[PET-OMat-S (machine-learned potential)] trigonal Mo2 Nb2 P7 Ta3 (P3m1), substitutional Hf impurity at the Nb site (site 2 of 2), 1 in 6: substitutional energy = -0.36 eV
[PET-OMat-S (machine-learned potential)] hexagonal Lu1 Mn6 Sn6 (P6/mmm), substitutional Sb impurity at the Sn site (site 2 of 3), 1 in 18: substitutional energy = 0.14 eV
[TPSS] RuAl2 (I4/mmm), Hf substituting for Ru, 1 in 9 (remark: doubtful: it includes the strain energy of another functional's geometry): substitutional energy = 3.28 eV
[SevenNet-l3i5 (machine-learned potential)] MgCdHg2Te4 (I-42m), Ga substituting for Hg, 1 in 8: substitutional energy = -0.21 eV